Relaxed structures from a DFT study of these cases:
- an O vacancy with added H near the interface of amorphous ZrO2 on amorphous Al2O3
- an O vacancy near the interface of amorphous ZrO2 on amorphous Al2O3

They can include metastable forms and reference structures, such as a clean host or a free molecule. Learned potentials proposed many of the starting structures, and made any amorphous part.

A periodic cell (Al52HO157Zr40, charge +3), relaxed in r2SCAN:
250
Lattice="11 0 0 0 11 0 0 0 23.5601" pbc="T T T"
Al 3.211 7.135 0.045
O 0.653 4.512 0.132
Zr 10.951 6.562 0.126
Zr 4.552 2.32 0.428
Zr 1.045 9.463 0.357
O 9.565 3.1 0.535
O 3.666 5.403 0.504
O 2.259 0.149 0.575
O 7.012 7.223 0.593
Zr 8.073 1.796 0.81
O 10.028 8.301 0.996
Zr 7.971 8.925 1.008
Zr 4.426 10.005 1.012
O 1.583 7.519 1.287
O 4.299 7.78 1.383
O 8.54 10.939 1.443
O 0.808 1.939 1.644
O 7.395 4.943 1.587
O 6.26 9.832 1.721
Zr 5.307 5.83 1.841
O 4.281 1.109 1.99
O 4.962 3.708 2.026
Zr 10.97 3.79 2.136
O 10.165 5.865 2.082
O 0.744 9.768 2.391
O 6.917 1.609 2.594
Zr 2.078 0.614 2.734
O 3.32 9.873 2.722
Zr 10.565 8.049 2.989
O 1.598 4.28 3.057
O 8.475 8.892 3.071
Zr 2.889 7.934 3.209
O 3.868 6.155 3.332
Zr 8.26 5.303 3.361
O 6.596 6.644 3.406
Zr 7.424 10.766 3.418
Zr 5.178 2.405 3.569
O 9.497 3.606 3.596
O 1.162 7.011 3.972
O 9.083 0.75 4.135
O 3.263 1.681 4.084
O 6.945 3.892 4.245
O 0.983 0.775 4.44
O 9.382 6.913 4.383
O 6.037 9.515 4.385
Zr 2.659 4.949 4.546
O 4.415 3.937 4.725
Zr 7.462 7.903 4.824
O 10.865 8.967 4.902
Zr 8.375 2.488 5.016
O 3.362 8.326 5.146
O 6.516 1.433 5.17
Zr 10.407 10.845 5.443
O 8.412 9.718 5.581
O 1.804 3.386 5.692
O 7.549 5.942 5.731
Zr 2.383 1.412 5.933
Zr 0.052 7.123 5.887
Zr 5.83 4.746 6.016
Zr 4.779 9.413 6.022
O 4.198 0.384 6.127
O 1.713 5.869 6.184
O 10.018 1.867 6.301
O 10.289 5.223 6.444
O 4.279 5.973 6.511
O 6.498 8.242 6.591
O 1.368 10.835 6.684
O 7.803 3.452 6.752
O 4.948 3.267 7.212
Zr 5.802 1.367 7.297
Zr 0.84 4.12 7.299
O 1.082 8.077 7.385
Zr 8.498 5.263 7.488
Zr 7.859 9.569 7.512
O 9.975 10.411 7.515
Zr 2.948 6.917 7.62
O 9.217 7.505 7.594
O 7.794 0.71 7.665
O 5.849 10.274 7.768
O 3.728 8.774 7.946
O 1.644 2.286 7.995
O 6.479 5.313 8.087
Zr 9.518 1.51 8.256
Zr 0.808 9.926 8.325
O 10.158 3.534 8.486
O 4.046 0.967 8.637
O 1.504 5.571 8.654
O 6.248 2.332 9.127
Zr 5.276 4.121 9.134
Zr 4.447 10.091 9.396
O 8.983 5.583 9.475
O 8.514 9.262 9.537
O 3.827 6.364 9.612
Zr 9.671 7.531 9.622
O 10.784 0.569 9.653
O 2.248 10.515 9.739
Zr 2.608 1.891 9.771
O 3.355 3.757 9.772
O 0.343 8.605 9.936
O 8.783 2.173 10.236
O 5.898 8.22 10.32
O 6.194 10.786 10.311
Zr 9.857 3.935 10.501
Zr 2.037 5.44 10.607
O 0.987 3.645 10.74
O 6.026 3.879 11.046
Zr 6.328 1.68 11.054
O 4.291 1.395 11.207
O 3.827 9.238 11.238
Zr 7.285 9.318 11.17
O 10.851 5.884 11.252
Zr 4.42 7.247 11.361
Zr 1.748 9.291 11.383
Zr 9.956 0.757 11.525
O 2.166 7.356 11.508
O 8.693 7.611 11.499
O 1.901 1.506 11.827
O 7.982 0.4 12.024
O 8.534 4.669 12.029
O 3.525 5.398 12.148
Al 9.457 6.212 12.243
O 10.395 2.553 12.303
O 0.077 10.199 12.251
Al 1.101 2.937 12.407
Al 6.743 4.659 12.402
O 6.173 6.387 12.39
Al 3.378 0.891 12.687
O 6.457 2.19 13.088
O 7.099 8.932 13.234
O 2.337 10.332 13.311
O 4.825 10.976 13.401
Al 7.295 7.19 13.491
O 1.627 4.096 13.603
Al 7.96 1.293 13.717
Al 3.066 5.173 13.81
O 9.669 0.469 13.933
O 8.857 6.362 13.88
H 2.773 7.648 13.925
O 3.684 7.986 13.885
Al 0.508 10.598 13.996
O 3.55 1.967 14.133
O 6.904 4.527 14.178
Al 5.344 1.485 14.366
Al 3.811 9.87 14.354
O 8.768 2.738 14.487
Al 8.662 4.541 14.603
O 4.534 5.496 14.729
O 0.903 1.27 14.816
Al 6.764 9.727 14.804
O 6.899 0.476 14.904
Al 10.196 1.802 15.004
O 2.12 6.029 15.135
O 6.651 7.133 15.138
O 0.321 9.335 15.129
Al 4.847 7.313 15.214
O 10.399 4.466 15.257
O 5.187 9.169 15.331
Al 1.135 4.547 15.39
Al 5.682 4.413 15.452
Al 2.517 1.578 15.707
O 5.373 2.684 15.788
O 3.379 10.909 15.76
O 8.114 9.222 15.879
O 2.172 3.348 16.122
O 8.29 5.33 16.252
Al 8.075 7.399 16.269
O 9.848 7.25 16.549
O 9.623 1.232 16.563
Al 0.082 8.536 16.615
Al 8.999 10.499 16.731
Al 10.075 5.484 16.774
O 4.137 7.219 16.827
Al 2.42 6.377 16.955
O 5.798 4.912 17.187
O 0.795 5.414 17.195
Al 4.163 10.498 17.305
O 1.548 7.892 17.404
Al 5.553 2.371 17.546
O 2.695 1.545 17.627
O 7.275 2.954 17.725
Al 7.502 4.789 17.737
O 10.314 9.809 17.665
O 7.18 7.221 17.786
O 5.356 0.695 17.892
Al 8.576 1.797 17.86
Al 2.538 3.341 17.896
O 7.921 0.152 17.955
Al 5.424 7.647 18.02
O 3.108 5.153 18.086
O 5.316 9.355 18.094
O 9.67 4.569 18.268
O 2.755 10.126 18.311
O 4.369 3.179 18.654
Al 4.781 4.995 18.707
Al 2.012 8.694 18.898
Al 6.549 10.46 18.86
O 1.133 3.483 19.009
Al 0.236 4.975 19.175
Al 2.581 0.597 19.318
Al 10.611 10.448 19.336
O 9.193 2.186 19.422
O 7.608 5.237 19.421
O 5.142 6.616 19.385
O 0.767 0.734 19.544
Al 7.842 7.15 19.539
O 9.539 7.17 19.721
O 7.345 9.024 19.666
O 0.578 9.082 19.823
Al 8.828 3.975 19.907
O 1.034 6.33 20.021
O 2.951 7.99 20.168
O 6.6 0.535 20.368
O 2.64 2.038 20.383
Al 0.865 2.335 20.353
O 5.262 4.481 20.485
O 9.391 10.838 20.527
Al 3.87 3.248 20.588
Al 10.908 7.641 20.584
Al 8.208 1.339 20.745
O 3.674 10.691 20.659
O 10.347 4.289 20.774
Al 2.593 6.361 20.966
O 7.809 3.12 21.115
Al 5.612 6.14 21.216
O 7.089 7.115 21.215
O 2.84 4.563 21.277
Al 7.072 8.861 21.389
Al 3.837 8.957 21.388
Al 5.139 0.38 21.467
O 4.947 2.299 21.628
O 5.497 9.459 21.82
Al 6.301 3.511 21.856
O 4.199 6.987 21.936
O 0.357 2.38 22.078
O 0.024 8.107 22.293
Al 9.476 10.635 22.275
O 8.437 1.034 22.498
Al 10.295 3.84 22.573
O 6.298 5.121 22.613
O 1.841 6.363 22.616
O 8.301 9.341 22.563
O 9.327 5.497 22.92
O 2.985 8.943 23.033
Al 2.397 4.56 23.073
O 0.001 10.959 23.052
O 4.97 0.435 23.237
O 2.67 2.787 23.388
Al 1.201 1.519 23.467
O 6.516 2.723 23.504
Al 7.679 5.706 23.536

A periodic cell (Al52HO157Zr40, charge +3), relaxed in r2SCAN:
250
Lattice="11 0 0 0 11 0 0 0 23.5601" pbc="T T T"
O 0.668 4.505 0.141
Zr 10.979 6.558 0.145
Al 3.243 7.125 0.075
Zr 4.577 2.246 0.438
Zr 1.078 9.457 0.367
O 9.569 3.095 0.525
O 3.697 5.399 0.534
O 2.275 0.145 0.581
O 7.043 7.214 0.575
Zr 8.1 1.78 0.814
O 10.07 8.297 1.015
Zr 8.01 8.898 1.021
Zr 4.46 9.969 1.06
O 1.621 7.528 1.291
O 4.34 7.767 1.41
O 8.579 10.925 1.45
O 7.408 4.949 1.616
O 0.803 1.929 1.654
O 6.303 9.802 1.74
Zr 5.332 5.802 1.87
O 4.341 1.046 2.008
O 4.978 3.663 2.018
Zr 10.992 3.796 2.148
O 10.179 5.866 2.107
O 0.744 9.786 2.389
O 6.963 1.604 2.606
Zr 2.057 0.593 2.744
O 3.319 9.857 2.747
Zr 10.606 8.057 3.027
O 1.609 4.3 3.067
O 8.505 8.895 3.095
O 3.899 6.144 3.344
Zr 2.918 7.918 3.252
Zr 8.302 5.325 3.393
O 6.623 6.651 3.438
Zr 7.467 10.765 3.407
Zr 5.178 2.374 3.573
O 9.516 3.596 3.591
O 3.211 1.714 4.036
O 1.197 7.035 3.966
O 9.092 0.734 4.223
O 6.989 3.909 4.259
O 9.418 6.946 4.412
O 6.084 9.548 4.414
O 0.979 0.728 4.47
Zr 2.694 4.942 4.571
O 4.443 3.903 4.699
Zr 7.489 7.917 4.872
Zr 8.407 2.506 5.03
O 10.915 8.97 4.96
O 6.52 1.478 5.181
O 3.372 8.357 5.199
Zr 10.419 10.822 5.54
O 1.845 3.399 5.712
O 7.616 5.948 5.737
O 8.482 9.668 5.653
Zr 2.365 1.425 5.918
O 4.197 0.437 6.03
Zr 5.851 4.81 5.962
Zr 0.027 7.117 5.972
Zr 4.792 9.479 6.031
O 1.704 5.887 6.175
O 10.271 5.126 6.319
O 4.285 6.034 6.273
O 10.085 1.926 6.351
O 6.525 8.298 6.642
O 7.846 3.399 6.795
O 1.319 10.906 6.776
O 4.904 3.375 7.197
Zr 5.786 1.474 7.25
Zr 0.797 4.161 7.28
O 1.153 8.127 7.409
Zr 8.548 5.209 7.537
Zr 3.029 6.969 7.524
Zr 7.805 9.712 7.548
O 9.938 10.429 7.631
O 7.801 0.804 7.657
O 9.498 7.257 7.66
O 5.812 10.392 7.733
O 1.578 2.362 8.016
O 6.511 5.354 7.979
O 3.785 8.833 7.991
Zr 9.503 1.689 8.272
Zr 0.788 9.892 8.38
O 3.963 0.995 8.496
O 10.096 3.72 8.577
O 1.416 5.636 8.607
O 6.221 2.42 9.058
Zr 5.255 4.274 9.081
O 3.973 6.05 9.177
Zr 4.448 10.196 9.443
O 8.303 8.998 9.462
O 8.678 5.578 9.618
O 10.792 0.79 9.661
Zr 2.575 1.843 9.678
Zr 9.592 7.423 9.707
O 2.192 10.531 9.792
O 3.387 3.668 9.89
O 0.151 8.701 10.037
O 6.361 10.908 10.138
O 8.709 2.317 10.337
Zr 2.346 5.436 10.366
O 5.628 8.511 10.474
Zr 9.792 4.19 10.724
O 2.528 7.543 10.843
Zr 6.475 1.796 10.936
O 0.983 3.912 10.851
O 4.397 1.198 11.003
O 6.001 3.941 11.02
O 10.617 6.127 11.208
Zr 7.278 9.478 11.169
Zr 10.008 0.95 11.51
Zr 1.56 9.203 11.513
O 3.684 9.716 11.568
O 2.052 1.583 11.839
Zr 4.386 7.63 11.808
O 8.686 7.891 11.814
O 8.064 0.375 11.992
O 3.477 5.716 12.182
O -0.001 10.381 12.242
Al 3.393 0.439 12.258
O 8.485 4.535 12.326
Al 6.695 4.794 12.34
O 6.213 6.515 12.314
O 10.53 2.664 12.422
Al 1.249 3.039 12.379
Al 10.041 7.008 12.619
O 6.475 2.082 13.022
O 0.548 7.821 13.042
O 6.821 9.091 13.182
Al 7.427 7.373 13.278
O 2.14 10.297 13.399
O 4.379 0.423 13.713
Al 8.018 1.231 13.69
O 1.894 4.03 13.678
Al 2.984 5.463 13.818
O 3.899 8.151 13.8
O 8.917 6.491 13.924
H 0.484 8.305 13.917
O 9.704 0.604 13.99
Al 0.391 10.728 14.046
O 6.723 4.572 14.114
Al 8.524 4.527 14.274
Al 5.577 1.467 14.396
O 8.593 2.747 14.484
Al 3.601 9.948 14.464
O 4.476 5.622 14.729
O 6.931 0.38 14.856
Al 6.73 9.599 14.912
O 0.853 1.308 14.967
Al 10.168 2.095 15.032
O 6.655 7.393 15.006
O 0.172 9.37 15.144
O 2.034 5.984 15.235
Al 4.825 7.402 15.17
O 10.542 4.051 15.29
Al 1.282 4.359 15.434
Al 5.556 4.441 15.4
O 5.191 2.678 15.649
O 5.059 9.428 15.561
O 8.22 9.19 15.821
O 3.084 10.877 15.91
O 8.337 5.253 16.07
Al 8.16 7.309 16.122
Al 2.145 1.353 16.203
O 2.297 3.184 16.227
O 9.631 1.275 16.54
O 9.926 7.127 16.494
Al 0.066 8.487 16.642
Al 9.09 10.511 16.647
Al 10.106 5.309 16.674
O 4.157 7.245 16.812
Al 2.405 6.336 17.001
O 5.804 4.88 17.117
O 0.796 5.302 17.244
Al 4.255 10.289 17.218
Al 5.495 2.304 17.446
O 1.549 7.863 17.41
O 7.213 2.877 17.571
Al 7.553 4.706 17.599
O 5.328 0.621 17.701
O 7.253 7.149 17.675
O 10.352 9.809 17.663
Al 8.524 1.75 17.808
O 7.935 0.08 17.866
O 2.496 1.508 17.911
Al 2.538 3.338 18.029
Al 5.496 7.566 17.988
O 3.147 5.136 18.122
O 9.599 4.449 18.172
O 5.397 9.267 18.197
O 2.857 10.054 18.36
O 4.382 3.119 18.614
Al 4.847 4.929 18.702
Al 2.037 8.651 18.915
Al 6.657 10.349 18.853
O 1.111 3.49 19.112
Al 0.142 4.97 19.196
O 7.562 5.142 19.309
Al 2.62 0.488 19.447
O 9.11 2.13 19.378
O 5.21 6.558 19.361
Al 10.615 10.402 19.364
Al 7.907 7.043 19.46
O 9.623 6.938 19.638
O 7.52 8.934 19.636
O 0.793 0.637 19.699
O 0.558 8.996 19.797
Al 8.767 3.902 19.867
O 1.065 6.254 20.049
O 2.962 7.935 20.189
O 6.608 0.474 20.304
Al 0.916 2.282 20.402
O 2.677 1.994 20.46
O 5.269 4.425 20.489
O 9.381 10.807 20.53
Al 10.92 7.549 20.572
Al 8.194 1.293 20.735
Al 3.894 3.206 20.655
O 3.681 10.631 20.735
O 10.25 4.277 20.758
Al 2.613 6.312 20.988
O 7.788 3.065 21.108
Al 5.654 6.096 21.202
O 7.165 7.026 21.155
O 2.877 4.527 21.33
Al 7.163 8.768 21.355
Al 3.894 8.878 21.401
Al 5.19 0.295 21.47
O 4.989 2.235 21.649
O 5.58 9.393 21.725
Al 6.316 3.47 21.887
O 4.252 6.956 21.937
O 0.368 2.394 22.098
O 0.011 8.051 22.272
Al 9.486 10.613 22.282
O 8.418 0.993 22.495
Al 10.291 3.848 22.568
O 6.335 5.091 22.608
O 1.881 6.351 22.642
O 8.34 9.293 22.565
O 9.351 5.495 22.943
O 0.018 10.94 23.045
Al 2.426 4.545 23.118
O 3.042 8.921 23.051
O 5.027 0.353 23.242
O 2.697 2.768 23.426
Al 1.21 1.517 23.483
O 6.529 2.702 23.532
Al 7.702 5.682 23.556

A periodic cell (Al52HO157Zr40, charge +1), relaxed in r2SCAN:
250
Lattice="11 0 0 0 11 0 0 0 23.5601" pbc="T T T"
Al 3.273 7.104 0.035
O 0.695 4.479 0.127
Zr 0.005 6.528 0.149
Zr 1.085 9.425 0.349
Zr 4.59 2.237 0.408
O 9.602 3.066 0.506
O 3.718 5.367 0.504
O 2.284 0.11 0.573
O 7.069 7.199 0.58
Zr 8.106 1.777 0.818
O 10.063 8.261 1.026
Zr 8.008 8.896 1.022
Zr 4.455 9.958 1.03
O 1.645 7.511 1.271
O 4.351 7.736 1.39
O 8.583 10.918 1.441
O 0.834 1.91 1.647
O 7.428 4.921 1.601
O 6.292 9.797 1.737
Zr 5.341 5.765 1.849
O 4.324 1.028 1.979
O 4.98 3.632 2.017
Zr 0 3.773 2.147
O 10.2 5.827 2.105
O 0.734 9.774 2.38
O 6.948 1.565 2.602
Zr 2.048 0.55 2.743
O 3.318 9.815 2.733
Zr 10.602 8.057 3.038
O 1.61 4.266 3.087
O 8.482 8.892 3.101
Zr 2.936 7.875 3.249
O 3.901 6.091 3.328
Zr 8.302 5.3 3.389
O 6.626 6.635 3.403
Zr 7.45 10.737 3.445
Zr 5.176 2.309 3.56
O 9.511 3.564 3.58
O 1.194 7.072 3.936
O 3.241 1.592 4.069
O 9.086 0.726 4.205
O 6.981 3.878 4.232
O 9.393 6.928 4.398
O 6.032 9.515 4.427
O 0.96 0.704 4.47
Zr 2.725 4.881 4.591
O 4.446 3.812 4.705
Zr 7.457 7.887 4.868
Zr 8.384 2.48 5.045
O 10.863 8.953 4.983
O 6.509 1.425 5.19
O 3.386 8.278 5.241
O 8.422 9.687 5.636
Zr 10.388 10.82 5.551
O 1.85 3.334 5.721
O 7.569 5.934 5.718
Zr 2.348 1.357 5.942
Zr 5.878 4.689 5.967
Zr 10.966 7.103 6.008
O 4.167 0.382 6.145
O 1.637 5.843 6.112
Zr 4.788 9.431 6.083
O 4.238 5.896 6.226
O 10.209 5.12 6.302
O 10.024 1.923 6.372
O 6.505 8.262 6.646
O 7.737 3.425 6.754
O 1.276 10.854 6.778
O 4.882 3.296 7.227
Zr 0.72 4.084 7.243
Zr 5.759 1.418 7.376
Zr 2.999 6.865 7.445
O 1.125 8.074 7.429
Zr 8.514 5.217 7.559
Zr 7.789 9.686 7.569
O 9.898 10.416 7.622
O 7.777 0.786 7.744
O 9.431 7.27 7.665
O 5.795 10.32 7.802
O 1.492 2.292 8.044
O 6.464 5.324 7.973
O 3.742 8.713 8.065
Zr 9.511 1.651 8.37
Zr 0.714 9.855 8.413
O 10.018 3.732 8.528
O 1.414 5.53 8.533
O 3.951 0.944 8.651
Zr 5.217 4.244 9.095
O 3.928 5.985 9.137
O 6.187 2.394 9.161
O 8.276 9.083 9.5
Zr 4.364 10.096 9.53
O 8.601 5.59 9.619
O 10.755 0.7 9.73
Zr 2.443 1.755 9.762
O 3.332 3.592 9.849
Zr 9.512 7.434 9.805
H 2.613 7.926 9.761
O 2.139 10.485 9.77
O 0.087 8.703 10.053
O 8.802 2.314 10.313
Zr 2.28 5.285 10.321
O 6.149 10.913 10.28
O 5.686 8.455 10.47
O 2.401 7.474 10.591
O 0.916 3.826 10.806
Zr 9.707 4.218 10.761
Zr 6.152 1.777 11.102
O 5.849 3.97 11.072
O 4.166 1.315 11.221
O 10.589 6.122 11.19
Zr 7.251 9.529 11.234
O 3.586 9.421 11.46
Zr 9.913 1.023 11.621
Zr 1.465 9.273 11.617
Zr 4.422 7.562 11.776
O 8.702 7.905 11.788
O 1.791 1.556 11.86
O 7.929 0.494 12.027
O 3.351 5.786 12.118
O 8.383 4.496 12.293
O 6.222 6.514 12.327
O 10.947 10.396 12.317
Al 1.137 3.079 12.434
Al 6.621 4.766 12.395
O 10.41 2.788 12.47
Al 3.248 0.832 12.716
Al 10.29 7.178 12.669
O 6.313 2.183 13.12
O 6.929 9.06 13.217
Al 7.516 7.335 13.269
O 4.699 10.929 13.42
O 2.132 10.293 13.463
O 1.739 4.222 13.607
Al 7.86 1.368 13.787
Al 2.938 5.559 13.803
O 3.925 8.024 13.777
O 9.623 0.723 13.924
O 9.012 6.452 13.85
O 3.46 1.917 14.132
Al 0.327 10.793 14.107
O 6.726 4.616 14.159
Al 8.529 4.605 14.291
Al 5.233 1.431 14.375
Al 3.727 9.81 14.375
O 8.56 2.832 14.552
O 4.446 5.56 14.704
O 0.86 1.418 14.841
O 6.808 0.461 14.899
Al 6.742 9.698 14.891
Al 10.167 2.168 15.019
O 6.715 7.264 14.981
O 2.017 6.093 15.237
Al 4.907 7.335 15.164
O 10.527 4.116 15.313
Al 5.535 4.389 15.413
Al 1.247 4.474 15.387
O 10.827 9.735 15.424
O 5.133 9.274 15.559
Al 2.493 1.563 15.738
O 5.279 2.659 15.772
O 8.178 9.208 15.824
O 3.292 10.875 15.777
O 8.355 5.295 16.102
Al 8.145 7.359 16.135
O 2.321 3.371 16.153
O 9.707 1.293 16.514
O 9.924 7.17 16.483
Al 9.285 10.473 16.548
Al 10.104 5.359 16.688
Al 0.046 8.52 16.706
O 4.181 7.202 16.804
Al 2.429 6.365 17.002
O 5.827 4.91 17.119
Al 4.314 10.283 17.162
O 0.795 5.385 17.273
O 1.564 7.907 17.406
Al 5.568 2.273 17.491
O 2.66 1.546 17.649
O 7.276 2.886 17.647
Al 7.56 4.717 17.601
O 7.267 7.178 17.694
O 8.021 0.058 17.804
O 5.402 0.585 17.778
Al 8.586 1.717 17.783
O 10.299 9.719 17.819
Al 2.572 3.332 17.929
Al 5.509 7.565 17.977
O 3.16 5.145 18.134
O 9.651 4.474 18.19
O 5.413 9.257 18.194
O 2.886 10.068 18.267
O 4.438 3.134 18.631
Al 4.867 4.943 18.681
Al 6.699 10.377 18.781
Al 2.076 8.697 18.904
O 1.155 3.473 19.043
Al 0.217 4.964 19.141
Al 2.667 0.554 19.241
O 7.617 5.174 19.313
O 9.164 2.122 19.369
O 5.231 6.561 19.361
Al 10.655 10.405 19.402
Al 7.936 7.084 19.457
O 0.842 0.67 19.56
O 7.538 8.97 19.635
O 9.644 7.025 19.673
Al 8.822 3.907 19.835
O 0.654 9.041 19.883
O 1.089 6.259 20.044
O 3.011 7.928 20.146
O 6.657 0.476 20.296
O 2.722 1.993 20.344
Al 0.954 2.277 20.34
O 5.318 4.434 20.486
Al 3.941 3.202 20.573
Al 10.972 7.572 20.583
O 9.446 10.836 20.578
Al 8.235 1.303 20.721
O 10.311 4.265 20.743
O 3.711 10.639 20.653
Al 2.653 6.301 20.952
O 7.836 3.079 21.098
Al 5.688 6.104 21.182
O 7.182 7.054 21.156
O 2.908 4.506 21.291
Al 7.172 8.8 21.337
Al 5.203 0.303 21.421
Al 3.906 8.906 21.355
O 5.009 2.238 21.619
O 5.585 9.399 21.732
Al 6.343 3.476 21.857
O 4.269 6.941 21.921
O 0.412 2.361 22.057
O 0.055 8.05 22.304
Al 9.484 10.631 22.317
O 8.414 1.007 22.503
Al 10.325 3.822 22.538
O 6.364 5.093 22.601
O 1.904 6.324 22.614
O 8.344 9.302 22.572
O 9.379 5.476 22.937
O 3.055 8.909 23.02
Al 2.447 4.521 23.072
O 0.021 10.939 23.077
O 5.012 0.35 23.208
O 2.709 2.743 23.397
Al 1.226 1.492 23.47
O 6.541 2.699 23.515
Al 7.729 5.675 23.547
